First-principles data

wurtzite AlN (P63mc), S on N's site next to a vacancy of Al, charge -1, spin 1/2, about C1 symmetry, nucleus: N with 4 Al at 1.88 to 1.90 Å, 2.89 Å from the atom with the most spin, the higher in isotropic coupling's size of 2 such / HSE06 / isotropic ¹⁴N hyperfine coupling a 4.21 MHz / axial ¹⁴N hyperfine coupling b (A∥ = a + 2b) 2.27 MHz / quadrupole coupling eQVzz/h of ¹⁴N 0.11 MHz / field-gradient asymmetry η 0.39 / net spin on the atom (in its Voronoi cell) 0.038 electrons / net s spin on the atom (in its PAW sphere) 0.002 electrons
excess Ga atom in non-crystalline Ru72B28, relaxed from the largest voids, mean over sites / PBEsol on r2SCAN geometries (remark: not checked against measurements; a learned potential made the glass; other atoms move most in some hops) / solution energy at the easiest hop's saddle (against bulk Ga) 1.79 eV
excess W atom in non-crystalline HfO2, charge +5, mean over cells / r2SCAN (remark: not checked against measurements; a learned potential made the glass; a saddle is unconfirmed; a lower path may be missing) / barrier to migrate 10 Å from its lowest site 6.82 eV
a 6-atom Mn cluster on a free monolayer of MoS2, with one top S in 16 missing, lowest flat-lying form / r2SCAN+rVV10 (remark: the program warned about an electronic state; its magnetic state differs between methods; the flat form isn't level) / shortest Mn-Mn distance within the cluster 2.51 Å / shortest distance to a surface S atom 2.40 Å / net Bader charge on the cluster 2.79 e / net Hirshfeld spin moment on the cluster 0.5 μB / adhesion energy against the free cluster frozen in this shape (positive if bound) 7.66 eV
first intermediate in the aqueous cleavage of the Ge-Si bond of Ge(OH)2-Si on an edge of a ten-atom cage cut from silicon and capped with H, as on a (100) face, with Si elsewhere (a cluster model of SiGe) by HF2⁻, 3 further explicit waters, etchant at 1 mol/L, associative path; at this point: adduct / B3LYP-D4/C-PCM / Ge-Si distance (bond to the leaving group) 2.398 Å / Ge-F distance (new bond) 2.105 Å / angle between the new bond and the bond to the leaving group 87 degrees
amorphous In-Ga-Zn oxide (In:Ga:Zn = 1:1:2), O atom (neighbours Zn at 1.86 Å (which has 3 O), Ga at 1.87 Å (4 O), Ga at 1.89 Å (4 O); 3.33 Å from the defect) at an O vacancy (charge +2; the missing O was bonded to 2 In and 1 Ga; nearest metals In at 2.3 Å, In at 2.3 Å, Ga at 3.2 Å, Ga at 3.3 Å and Ga at 3.3 Å) / HSE06 on r2SCAN geometries (remark: such values missed their lab check; a learned potential made the glass; includes a lasting rearrangement of the glass) / quadrupole coupling C_Q of ¹⁷O 5.79 MHz / field-gradient asymmetry η 0.51
hydrogenated silicon-rich silicon nitride (SRN, a-SiN:H, H atomic fraction 13%) represented by Si52N56H16, one NH3 molecule, at one cell's bottleneck, centred 1.57 Å from the nearest atom of the undisturbed glass, closest contact H to H 1.31 Å, at the transition state / r2SCAN+rVV10 (remark: the glass is a bond-switching model; bonds of the glass change; for the intact gas, which may also react with the glass; the gas only turns or shifts at the saddle; a lower path may be missing) / harmonic wavenumber of the guest with the glass held still (highest mode) 3430 cm-1 / harmonic wavenumber of the guest with the glass held still (2nd highest mode) 3300 cm-1 / harmonic wavenumber of the guest with the glass held still (3rd highest mode) 3010 cm-1 / harmonic wavenumber of the guest with the glass held still (4th highest mode) 1590 cm-1 / harmonic wavenumber of the guest with the glass held still (5th highest mode) 1390 cm-1 / harmonic wavenumber of the guest with the glass held still (6th highest mode) 1380 cm-1
dinickel silicide (Ni2Si) (#62), freestanding 0.47-nm-diameter nanowire oriented along the [100] direction, 8 atoms per repeat, as Ni5Si3 / r2SCAN (remark: magnetic here, unlike the bulk, perhaps spuriously) / mean change in bond length on relaxing from the ideal cut -2.2 % / largest distance between nuclei across the wire 3.3 Å
amorphous indium gallium oxide with an atomic In:Ga ratio of 2:1, nearest metal to an H on metal at interstitial H (charge -1) / HSE06 on r2SCAN geometries (remark: such values missed their lab check, which had only other elements; a learned potential made the glass; some sites include a lasting rearrangement of the glass; most sites probably have a lower form) / size of the quadrupole coupling C_Q of ¹¹⁵In (mean over the 3 sites where it's bonded to 6 O and 1 H) 289 MHz
zinc oxide, substitutional K impurity at the Zn site, defects of charge -1 at 1×10²⁰ cm⁻³, no scattering by free electrons or holes, mean over crystal directions / HSE06 (partly with r2SCAN force constants) + T-matrix and Boltzmann transport (remark: the same calculation in r2SCAN missed its lab check on dopants that give free carriers; the defect's scattering is probably a little low) / lattice thermal conductivity at 200 K 51.0 W/(m K) / lattice thermal conductivity at 400 K 26.1 W/(m K) / lattice thermal conductivity at 600 K 17.3 W/(m K)
ordered ZnSe0.25S0.75 (#215), Cu_i defect, an ordered alloy / DD-RSH-CAM (remark: a lower state may be missing; less sure for a partly filled d or f shell; a charge may not be stable; this method missed its lab check) / transition level above valence band (+2/+1) 0.01 eV / transition level below conduction band (+2/+1) 3.70 eV
3C-carborundum (#216), Ag_Si defect, 3C polytype, charge +1, spin 1, about C3v symmetry, nucleus: Si with 4 C at 1.87 to 1.89 Å, 3.76 Å from the atom with the most spin, mean of 3 alike / HSE06 / net spin on the atom (in its Voronoi cell) 0.003 electrons / net s spin on the atom (in its PAW sphere) 0.001 electrons / net p spin on the atom (in its PAW sphere) 0.002 electrons / net d spin on the atom (in its PAW sphere) -0.001 electrons